Calculated properties

* IrSb2 [P21/c], O on Sb's site, site 4e at 0.16 0.64 0.32: r2SCAN with HSE06 band edges zero phonon line (hole capture at charge 0) 0.47 eV, relaxation energy (hole capture at charge 0) 0.09 eV, emission peak if radiative (hole capture at charge 0) 0.38 eV, emission width at 300 K (hole capture at charge 0) 0.16 eV
* Er2Ru3Ge5 [Ibam], (110) surface, outermost layer a half-occupied layer of Er, subsurface 2 Ge: r²SCAN work function 4.22 eV
* ZrW2O8 [P213]: r2SCAN with HSE06 band edges (remark: only lower bounds) n type limit below conduction band 0.83 eV
* yttrium sulfide (Y2S3) [Pnma], substitutional Mg impurity at the Y site (Mg_{Y}), Wyckoff site 4c, atomic coordinates 0.01, 0.25, 0.19: r2SCAN with HSE06 band edges zero phonon line (electron capture at charge 0) 1.00 eV, relaxation energy (electron capture at charge 0) 0.64 eV, mean phonon energy (electron capture at charge 0) 28 meV, lower bound on the Huang Rhys factor (electron capture at charge 0) 22.7, classical barrier to nonradiative capture (electron capture at charge 0) 0.05 eV
* wolframite-type MgWO4 [P2/c], Mg on W's site: r2SCAN with HSE06 band edges transition level above valence band (+4/+3) 0.85 eV, transition level below conduction band (+4/+3) 4.00 eV, transition level above valence band (+3/+1) 0.97 eV, transition level below conduction band (+3/+1) 3.88 eV, transition level above valence band (+1/0) 1.55 eV, transition level below conduction band (+1/0) 3.30 eV
* rhombohedral yttrium oxyfluoride [R-3m], substitutional S impurity at the F site (S_{F}), under the most favorable growth conditions for the defect: r2SCAN with HSE06 band edges (remark: further charges may be stable) formation energy with Fermi level at valence band top (charge +3) -2.58 eV, formation energy with Fermi level at valence band top (charge +2) -0.41 eV, formation energy with Fermi level at valence band top (charge +1) 1.05 eV, formation energy with Fermi level at valence band top (charge 0) 3.69 eV, formation energy with Fermi level at valence band top (charge -1) 5.84 eV
* SrZr4(AsO4)6 [R-3], substitutional F impurity at the O site (F_{O}), Wyckoff site 18f, x = 0.08, y = 0.22, z = 0.7, optimal growth conditions for forming this defect: r2SCAN with HSE06 band edges formation energy with Fermi level in mid gap 0.76 eV
* BiIn2Se4 [P4/nnc], F on Se's site: HSE06 transition level above valence band (+1/-1) 1.57 eV, transition level below conduction band (+1/-1) 0.72 eV